Computed values

Task: estimate the r2SCAN+rVV10 result for TiGa₃(101) (I4/mmm) with a Pd₅B₂(100) (C2/c) overlayer, fit 2.
Answer: work of separation 3.53 J/m², shortest distance across 2.44 Å and contact potential -0.0722 eV